{"formula": "niobium chromium carbide (NbCr₄C₃)", "sg": "R-3m, no. 166", "xc": "r2SCAN meta-GGA", "formation energy from the elements [eV per atom]": -0.12}
{"formula": "PdTa2O7", "sg": "C2221", "xc": "r²SCAN+rVV10", "formation energy from the elements [eV per atom]": -2.31}
{"formula": "manganese rhodium silicide (MnRhSi)", "sg": "Pnma, no. 62", "xc": "r2SCAN meta-GGA", "formation energy from the elements [eV per atom]": -0.72}
{"formula": "lanthanum copper arsenide (La₅Cu₂As)", "sg": "P2₁/c, no. 14", "case": "no spin", "xc": "r2SCAN meta-GGA", "formation energy from the elements [eV per atom]": -0.46}
{"formula": "magnesium gallium titanium oxide (MgGa₂TiO₆)", "sg": "Pna2₁, no. 33", "xc": "r²SCAN+rVV10", "formation energy from the elements [eV per atom]": -2.72}
{"formula": "yttrium carbide (Y₅C)", "sg": "I4/m, no. 87", "xc": "r2SCAN meta-GGA", "formation energy from the elements [eV per atom]": -0.15}
{"formula": "Ti-Mo-Fe compound Ti₂MoFe₆", "sg": "R-3m, no. 166", "xc": "DFT (PBEsol)", "formation energy from the elements [eV per atom]": -0.21}
{"formula": "YMn3Ga2", "sg": "P6/mmm", "xc": "r2SCAN meta-GGA", "formation energy from the elements [eV per atom]": -0.35}